DFT results

At the r2SCAN level, Eu2ZnO2Cl4 (P-4m2) shows a crystallographic density Dx of 4.74 g cm⁻³, a ΔE vs. competing phases of 21 meV atom⁻¹, a cohesive energy of 4.22 eV per atom and a D(EF) of 0.17 per eV per atom.
According to r²SCAN+rVV10, RbOH·4H2O (Amm2) has a crystallographic density Dx of 2.32 g cm⁻³, a ΔE vs. competing phases of 50 meV atom⁻¹ and a cohesive energy of 3.54 eV per atom.
At the r2SCAN level, titanium phosphide (P63/mmc) shows a crystallographic density Dx of 4.23 g cm⁻³, a ΔE vs. competing phases of -177 meV atom⁻¹, a cohesive energy of 5.35 eV per atom and a D(EF) of 0.39 per eV per atom. Experiment gives it a density of 4.08 g/cm³ (hexagonal, 298 K).
According to r²SCAN+U, CuCoMnF6 (copper cobalt manganese fluoride) (P1) has a crystallographic density Dx of 4.37 g cm⁻³ and a ΔE vs. competing phases of 30 meV atom⁻¹.